First-principles data

Ag4 Au5 Ge1 [P4/mmm, #123], (101) slab, thickness t = 11.4 Å by PBEsol+D3(BJ) (remark: doubtful: it includes the strain energy of another functional's geometry) -> specific surface energy 1.83 J m⁻²
As1 Hf1 P1 Zr1 [P-3m1, #164], (11-20) slab, thickness t = 5.5 Å by MACE-MPA-0 (machine-learned potential) -> specific surface energy 1.56 J m⁻²
ordered W<sub>0.5</sub>Mo<sub>0.5</sub>Pd<sub>2</sub> [P4/mmm, #123], (101) slab, thickness t = 10.6 Å by PBEsol -> specific surface energy 2.40 J m⁻²
Ba2 Ca4 Sr3 [C2/m, #12], (100) slab, thickness t = 8.3 Å by HISS+SOC (remark: doubtful: it includes the strain energy of another functional's geometry) -> specific surface energy 0.44 J m⁻²